crystal  space group  case  method  result
rubidium hexaiodopalladate  I4/m  -  HSE06  formation energy -0.93 eV per atom
CuPN$_2$  I$\bar{4}$2d, no. 122  ruthenium dopant on a copper site, on 1 of 8 sublattice sites  optPBE-vdW  calculated gap between filled and empty levels 0.049 eV